Computed values

DFT-LDA gives the (101) surface plane of Al4Mo2Sc (I4/mmm) (4.1 Å film) a density of states within about 0.2 eV of the Fermi level of 0.855 states/eV per atom.

r2SCAN meta-GGA gives Au3Pt (I4/mmm) a lattice constant a of 4.170 Å, a lattice constant c of 15.56 Å, a density of 19.30 g/cm³, a mean distance to the nearest neighbour of 2.845 Å and a shortest distance between two atoms of 2.844 Å.

DFT-LDA predicts that NiCo2Ta (I-4m2) has a magnetic moment of 0.34 μB/atom.

DFT (PBEsol) predicts that a neutral Ni-site vacancy in Ni2PdPt (P4/mmm) (32-atom cell) has a density of states within about 0.4 eV of the Fermi level of 1.505 states/eV per atom, a spin polarisation near the Fermi level of -42.10 % and a largest spin moment on one atom of 0.821 μB.

DFT (PBEsol) gives Pd2PtGe4 (R-3m) a volume of 17.3 Å³/atom.

DFT-LDA predicts that Ni replacing Rh (next to 6 Al and 3 U) in AlRhU (P-62m) (1 in 9) has a density of states within about 0.4 eV of the Fermi level of 1.852 states/eV per atom, a spin polarisation near the Fermi level of 48.76 %, a net spin moment of the cell of 14.47 μB and a largest spin moment on one atom of 1.447 μB.

DFT (PBEsol) predicts that BiCu6AsS8 (F-43m) has a computed band gap of 0.00 eV.

DFT (PBEsol) predicts that a neutral P-site vacancy (site 1 of 3) in NiIr3La2P4 (P-4m2) (40-atom cell) has a density of states within about 0.4 eV of the Fermi level of 0.588 states/eV per atom.